crystal	symmetry	case	functional	result
ScAlO3 perovskite	-	-	QSGW	minimum vertical gap Eg,dir in qsGW 9.20 eV
LiGeB6	Cmce, #64	-	r²SCAN	net magnetization 0.0 μ_B/atom
Sm2MgSiO6	P2_1/c, #14	-	r²SCAN	density ρ 7.03 g cm⁻³; formation energy with respect to competing phases 48 meV atom⁻¹
Ba2BiO4	I4/mmm, #139	Va_O⁰, O-rich	r²SCAN	formation energy E_f 1.9 eV